At the HSE06 level, AlN₄Sc₂Y (space group Cmm2, #35) shows an energy per atom referenced to the P4mm atomic arrangement of -31.72 meV per atom.
At the vdW-DF-cx level, GeMg₂SiSr₂ (space group Ima2, #46) (remark: doubtful: it includes the strain energy of another functional's geometry) shows an energy per atom referenced to the P4mm atomic arrangement of -0.067 meV per atom.
According to PBEsol+U, BiCu₂O₂Se₂Y (space group Cm, #8) (remark: doubtful: it includes the strain energy of another functional's geometry) has an energy per atom referenced to the P4mm atomic arrangement of 5.378 meV per atom.
According to EAM (force field), Co2AgCu (space group Pmma) has an energy per atom referenced to the P4mm atomic arrangement of 1.293 meV per atom.
According to r2SCAN, K2Mg2SbBi (space group P21/m) has an energy per atom referenced to the P4mm atomic arrangement of -0.323 meV per atom.
At the RPA@r2SCAN level, MoNbTaW (space group P4/nmm, #129) shows an energy per atom referenced to the P4mm atomic arrangement of -1.251 meV per atom.